Calculated properties

r2SCAN on HSE06 geometries gives a complex of a substitutional Ta impurity at the Hf site and a substitutional In impurity at the Hf site in monoclinic hafnium oxide (P21/c) (charge +1, spin 1/2, about C1 symmetry, nucleus: Hf with 7 O at 2.03 to 2.20 Å, 2.14 Å from the atom with the most spin) a local spin population from Voronoi analysis of -0.015 electrons.